Computed values

Within a dielectric-dependent hybrid + spin-orbit coupling, the PbZrO$_{3}$/Ba$_{0.5}$Ca$_{0.5}$HfO$_{3}$ interface, pseudomorphic on PbZrO$_{3}$(001) is found to have a valence band offset (PbZrO$_{3}$ relative to Ba$_{0.5}$Ca$_{0.5}$HfO$_{3}$) of 1.190 eV, a calculated band gap E$_{g}$ of PbZrO$_{3}$ of 3.495 eV and a calculated band gap E$_{g}$ of Ba$_{0.5}$Ca$_{0.5}$HfO$_{3}$ of 6.079 eV.
Within HSE06 + spin-orbit coupling, Ge/In0.0625Al0.25Ga0.6875As on Ge(110) is found to have a valence band offset (Ge relative to In$_{0.0625}$Al$_{0.25}$Ga$_{0.6875}$As) of 0.701 eV, a calculated band gap E$_{g}$ of Ge of 0.716 eV and a calculated band gap E$_{g}$ of In$_{0.0625}$Al$_{0.25}$Ga$_{0.6875}$As of 1.557 eV.
the LaScO$_{3}$/Sr$_{0.5}$Pb$_{0.5}$Sn$_{0.75}$Ge$_{0.25}$O$_{3}$ interface, pseudomorphic on PbHf$_{0.25}$Sn$_{0.75}$O$_{3}$(001) was studied in a dielectric-dependent hybrid + spin-orbit coupling, where its valence band offset (LaScO$_{3}$ relative to Sr$_{0.5}$Pb$_{0.5}$Sn$_{0.75}$Ge$_{0.25}$O$_{3}$) equals -0.463 eV, its calculated band gap E$_{g}$ of LaScO$_{3}$ equals 6.138 eV and its calculated band gap E$_{g}$ of Sr$_{0.5}$Pb$_{0.5}$Sn$_{0.75}$Ge$_{0.25}$O$_{3}$ equals 2.765 eV.
Within a dielectric-dependent hybrid + spin-orbit coupling, Sr0.5Pb0.5SnO3/Ba0.5Sr0.5Hf0.75Ti0.25O3 on Sr0.5Pb0.5SnO3(001) is found to have a valence band offset (Sr$_{0.5}$Pb$_{0.5}$SnO$_{3}$ relative to Ba$_{0.5}$Sr$_{0.5}$Hf$_{0.75}$Ti$_{0.25}$O$_{3}$) of 0.653 eV, a calculated band gap E$_{g}$ of Sr$_{0.5}$Pb$_{0.5}$SnO$_{3}$ of 3.290 eV and a calculated band gap E$_{g}$ of Ba$_{0.5}$Sr$_{0.5}$Hf$_{0.75}$Ti$_{0.25}$O$_{3}$ of 4.626 eV.
Within a dielectric-dependent hybrid + spin-orbit coupling, CaSnO3/CaHf0.75Ge0.25O3 on CaHf0.75Ge0.25O3(001) is found to have a valence band offset (CaSnO$_{3}$ relative to CaHf$_{0.75}$Ge$_{0.25}$O$_{3}$) of -0.439 eV, a calculated band gap E$_{g}$ of CaSnO$_{3}$ of 5.119 eV and a calculated band gap E$_{g}$ of CaHf$_{0.75}$Ge$_{0.25}$O$_{3}$ of 6.507 eV.
Ge/Zn0.9375Mg0.0625Se on Ge(110) was studied in HSE06 + spin-orbit coupling, where its valence band offset (Ge relative to Zn$_{0.9375}$Mg$_{0.0625}$Se) equals 1.623 eV, its calculated band gap E$_{g}$ of Ge equals 0.716 eV and its calculated band gap E$_{g}$ of Zn$_{0.9375}$Mg$_{0.0625}$Se equals 2.373 eV.
the PbTiO$_{3}$/CaHf$_{0.25}$Sn$_{0.75}$O$_{3}$ interface, pseudomorphic on SrTiO$_{3}$(001) was studied in a dielectric-dependent hybrid + spin-orbit coupling, where its valence band offset (PbTiO$_{3}$ relative to CaHf$_{0.25}$Sn$_{0.75}$O$_{3}$) equals 1.790 eV, its calculated band gap E$_{g}$ of PbTiO$_{3}$ equals 2.410 eV and its calculated band gap E$_{g}$ of CaHf$_{0.25}$Sn$_{0.75}$O$_{3}$ equals 5.874 eV.
Within a dielectric-dependent hybrid + spin-orbit coupling, the SrZr$_{0.5}$Sn$_{0.5}$O$_{3}$/Sr$_{0.5}$Pb$_{0.5}$Hf$_{0.75}$Ti$_{0.25}$O$_{3}$ interface, pseudomorphic on KTaO$_{3}$(001) is found to have a valence band offset (SrZr$_{0.5}$Sn$_{0.5}$O$_{3}$ relative to Sr$_{0.5}$Pb$_{0.5}$Hf$_{0.75}$Ti$_{0.25}$O$_{3}$) of -1.539 eV, a calculated band gap E$_{g}$ of SrZr$_{0.5}$Sn$_{0.5}$O$_{3}$ of 6.806 eV and a calculated band gap E$_{g}$ of Sr$_{0.5}$Pb$_{0.5}$Hf$_{0.75}$Ti$_{0.25}$O$_{3}$ of 3.700 eV.
Within a dielectric-dependent hybrid + spin-orbit coupling, the AgTaO$_{3}$/PbTiO$_{3}$ interface, pseudomorphic on SrTiO$_{3}$(001) is found to have a valence band offset (AgTaO$_{3}$ relative to PbTiO$_{3}$) of -0.567 eV, a calculated band gap E$_{g}$ of AgTaO$_{3}$ of 3.285 eV and a calculated band gap E$_{g}$ of PbTiO$_{3}$ of 2.410 eV.
Within a dielectric-dependent hybrid + spin-orbit coupling, Ba0.5Sr0.5TiO3/YInO3 on Ba0.5Sr0.5TiO3(001) is found to have a valence band offset (Ba$_{0.5}$Sr$_{0.5}$TiO$_{3}$ relative to YInO$_{3}$) of 0.215 eV, a calculated band gap E$_{g}$ of Ba$_{0.5}$Sr$_{0.5}$TiO$_{3}$ of 3.286 eV and a calculated band gap E$_{g}$ of YInO$_{3}$ of 4.871 eV.
the SrHfO$_{3}$/KTa$_{0.5}$Nb$_{0.5}$O$_{3}$ interface, pseudomorphic on KTa$_{0.5}$Nb$_{0.5}$O$_{3}$(001) was studied in a dielectric-dependent hybrid + spin-orbit coupling, where its valence band offset (SrHfO$_{3}$ relative to KTa$_{0.5}$Nb$_{0.5}$O$_{3}$) equals -0.284 eV, its calculated band gap E$_{g}$ of SrHfO$_{3}$ equals 6.315 eV and its calculated band gap E$_{g}$ of KTa$_{0.5}$Nb$_{0.5}$O$_{3}$ equals 3.288 eV.
the ZnO/Mg$_{0.0625}$Cd$_{0.25}$Zn$_{0.6875}$O interface, pseudomorphic on ZnO(0001) was studied in HSE06 + spin-orbit coupling (remark: this method failed a lab check: barrier for holes), where its valence band offset (ZnO relative to Mg$_{0.0625}$Cd$_{0.25}$Zn$_{0.6875}$O) equals -0.043 eV.
the β-Al$_{0.25}$In$_{0.25}$Ga$_{1.5}$O$_{3}$/β-(Al$_{0.125}$Ga$_{0.875}$)$_{2}$O$_{3}$ interface, pseudomorphic on β-Al$_{0.25}$In$_{0.25}$Ga$_{1.5}$O$_{3}$(001) was studied in a dielectric-dependent hybrid + spin-orbit coupling (remark: this method failed a lab check: barrier for holes), where its valence band offset (β-Al0.25In0.25Ga1.5O3 relative to β-(Al0.125Ga0.875)2O3) equals -0.030 eV.
the La$_{0.5}$Y$_{0.5}$GaO$_{3}$/BaTi$_{0.5}$Ge$_{0.5}$O$_{3}$ interface, pseudomorphic on SrTiO$_{3}$(001) was studied in a dielectric-dependent hybrid + spin-orbit coupling, where its valence band offset (La$_{0.5}$Y$_{0.5}$GaO$_{3}$ relative to BaTi$_{0.5}$Ge$_{0.5}$O$_{3}$) equals -0.275 eV, its calculated band gap E$_{g}$ of La$_{0.5}$Y$_{0.5}$GaO$_{3}$ equals 5.928 eV and its calculated band gap E$_{g}$ of BaTi$_{0.5}$Ge$_{0.5}$O$_{3}$ equals 4.408 eV.
the NaNbO$_{3}$/CaHfO$_{3}$ interface, pseudomorphic on SrTiO$_{3}$(001) was studied in a dielectric-dependent hybrid + spin-orbit coupling, where its valence band offset (NaNbO$_{3}$ relative to CaHfO$_{3}$) equals 0.204 eV, its calculated band gap E$_{g}$ of NaNbO$_{3}$ equals 3.481 eV and its calculated band gap E$_{g}$ of CaHfO$_{3}$ equals 6.712 eV.
Within a dielectric-dependent hybrid + spin-orbit coupling, the β-(Al$_{0.375}$Ga$_{0.625}$)$_{2}$O$_{3}$/β-Al$_{0.25}$In$_{0.25}$Ga$_{1.5}$O$_{3}$ interface, pseudomorphic on β-Al$_{0.5}$Ga$_{1.5}$O$_{3}$(001) (remark: this method failed a lab check: barrier for holes) is found to have a valence band offset (β-(Al0.375Ga0.625)2O3 relative to β-Al0.25In0.25Ga1.5O3) of -0.098 eV.
the Ca$_{0.5}$Pb$_{0.5}$TiO$_{3}$/BaZr$_{0.5}$Ti$_{0.5}$O$_{3}$ interface, pseudomorphic on CaHfO$_{3}$(001) was studied in a dielectric-dependent hybrid + spin-orbit coupling, where its valence band offset (Ca$_{0.5}$Pb$_{0.5}$TiO$_{3}$ relative to BaZr$_{0.5}$Ti$_{0.5}$O$_{3}$) equals 1.322 eV, its calculated band gap E$_{g}$ of Ca$_{0.5}$Pb$_{0.5}$TiO$_{3}$ equals 2.351 eV and its calculated band gap E$_{g}$ of BaZr$_{0.5}$Ti$_{0.5}$O$_{3}$ equals 4.118 eV.
the Sr$_{0.5}$Ca$_{0.5}$SnO$_{3}$/K$_{0.5}$Ag$_{0.5}$Ta$_{0.5}$Nb$_{0.5}$O$_{3}$ interface, pseudomorphic on KTaO$_{3}$(001) was studied in a dielectric-dependent hybrid + spin-orbit coupling, where its valence band offset (Sr$_{0.5}$Ca$_{0.5}$SnO$_{3}$ relative to K$_{0.5}$Ag$_{0.5}$Ta$_{0.5}$Nb$_{0.5}$O$_{3}$) equals -0.957 eV, its calculated band gap E$_{g}$ of Sr$_{0.5}$Ca$_{0.5}$SnO$_{3}$ equals 4.670 eV and its calculated band gap E$_{g}$ of K$_{0.5}$Ag$_{0.5}$Ta$_{0.5}$Nb$_{0.5}$O$_{3}$ equals 3.101 eV.
Within a dielectric-dependent hybrid + spin-orbit coupling, K0.5Na0.5TaO3/BaTiO3 on GdScO3(001) is found to have a valence band offset (K$_{0.5}$Na$_{0.5}$TaO$_{3}$ relative to BaTiO$_{3}$) of -0.444 eV, a calculated band gap E$_{g}$ of K$_{0.5}$Na$_{0.5}$TaO$_{3}$ of 3.912 eV and a calculated band gap E$_{g}$ of BaTiO$_{3}$ of 3.199 eV.
In0.0625Al0.9375As0.6875Sb0.3125/Hg0.0625Zn0.9375S0.125Te0.875 on CdS0.625Se0.375(110) was studied in HSE06 + spin-orbit coupling, where its valence band offset (In$_{0.0625}$Al$_{0.9375}$As$_{0.6875}$Sb$_{0.3125}$ relative to Hg$_{0.0625}$Zn$_{0.9375}$S$_{0.125}$Te$_{0.875}$) equals 0.044 eV, its calculated band gap E$_{g}$ of In$_{0.0625}$Al$_{0.9375}$As$_{0.6875}$Sb$_{0.3125}$ equals 1.549 eV and its calculated band gap E$_{g}$ of Hg$_{0.0625}$Zn$_{0.9375}$S$_{0.125}$Te$_{0.875}$ equals 1.706 eV.
Within HSE06 + spin-orbit coupling, the InAlP (In fraction 0.625)/ZnSe interface, pseudomorphic on GaAs(110) is found to have a valence band offset (In$_{0.625}$Al$_{0.375}$P relative to ZnSe) of 0.377 eV, a calculated band gap E$_{g}$ of In$_{0.625}$Al$_{0.375}$P of 2.078 eV and a calculated band gap E$_{g}$ of ZnSe of 2.318 eV.
the Ba$_{0.5}$Pb$_{0.5}$SnO$_{3}$/PbSnO$_{3}$ interface, pseudomorphic on Ba$_{0.5}$Pb$_{0.5}$SnO$_{3}$(001) was studied in a dielectric-dependent hybrid + spin-orbit coupling, where its valence band offset (Ba$_{0.5}$Pb$_{0.5}$SnO$_{3}$ relative to PbSnO$_{3}$) equals -0.478 eV, its calculated band gap E$_{g}$ of Ba$_{0.5}$Pb$_{0.5}$SnO$_{3}$ equals 3.025 eV and its calculated band gap E$_{g}$ of PbSnO$_{3}$ equals 3.043 eV.
Within a dielectric-dependent hybrid + spin-orbit coupling, the β-Ga$_{2}$O$_{3}$/β-AlIn$_{0.5}$Ga$_{0.5}$O$_{3}$ interface, pseudomorphic on β-Al$_{0.25}$Ga$_{1.75}$O$_{3}$(010) (remark: this method failed a lab check: barrier for holes) is found to have a valence band offset (β-Ga$_{2}$O$_{3}$ relative to β-AlIn$_{0.5}$Ga$_{0.5}$O$_{3}$) of 0.027 eV.
the Al$_{0.9375}$Ga$_{0.0625}$P$_{0.25}$Sb$_{0.75}$/Hg$_{0.3125}$Zn$_{0.3125}$Mg$_{0.375}$Se interface, pseudomorphic on InP(110) was studied in HSE06 + spin-orbit coupling, where its valence band offset (Al$_{0.9375}$Ga$_{0.0625}$P$_{0.25}$Sb$_{0.75}$ relative to Hg$_{0.3125}$Zn$_{0.3125}$Mg$_{0.375}$Se) equals 1.118 eV, its calculated band gap E$_{g}$ of Al$_{0.9375}$Ga$_{0.0625}$P$_{0.25}$Sb$_{0.75}$ equals 1.134 eV and its calculated band gap E$_{g}$ of Hg$_{0.3125}$Zn$_{0.3125}$Mg$_{0.375}$Se equals 1.673 eV.